Q: What does r²SCAN with HSE06's shift give for a-Zn₀.₇W₀.₂In₀.₁O₁.₄₅ (remark: a learned potential made the glass)?
A: The refractive index at a wavelength of 633 nm is 2.035.

Q: What does r²SCAN with HSE06's shift give for amorphous silicon aluminum yttrium oxynitride (Al/(Si+Al+Y) = 0.26, Y/(Si+Al+Y) = 0.2, N/(N+O) = 0.54) (remark: a learned potential made the glass)?
A: The theoretical Tauc gap is 4.44 eV and the refractive index at a wavelength of 633 nm is 1.932.